PBEsol run on WMoSe4 [Pmma], sheet, 2 layers finished: electron affinity (EA) = 3.97 eV
PBEsol run on InGaAlSb3 [Cm], (010) surface, 13.3 Å film finished: electron affinity (EA) = 4.02 eV
LDA run on SnPbSSe, sheet (remark: doubtful) finished: electron affinity (EA) = 3.69 eV
PBE+D3 run on β-trisilicon tetranitride [P63/m], (0001) slab, 4.3 Å thick layer finished: electron affinity (EA) = 4.53 eV; vs experiment: Si3N4 (amorphous): electron affinity = 2 eV
HSEsol run on platinum disulphide (PtS2) [P-3m1], 2D form, 5 ML finished: electron affinity (EA) = 4.98 eV
HSE06@PBE run on InGaSSe [R3m], 2D form, 1-layer-thick film finished: electron affinity (EA) = 4.22 eV
PBE+D3 run on zinc telluride (ZnTe), (10-10)-cut slab, ≈11 Å thick, Te → Se substitution at the outermost Te sites finished: electron affinity (EA) = 4.09 eV
HSE06@PBE run on GaAl2Sb3 [Imm2], (100) slab, 8.7 Å thick layer finished: electron affinity (EA) = 3.82 eV
HSE06@PBE run on Na3BiO4 [I-42m], (100) surface, 13.1 Å film finished: electron affinity (EA) = 4.80 eV
PBE0 run on In2CS [R3m], (11-20) surface, 11.5 Å film finished: electron affinity (EA) = 3.93 eV
PBE run on beta-trigermanium tetranitride, (0001) slab, 7.7 Å thick layer finished: electron affinity (EA) = 5.04 eV
PBE run on CdHgZn3S5 [R3m], (11-20) slab, 5.9 Å thick layer finished: electron affinity (EA) = 3.66 eV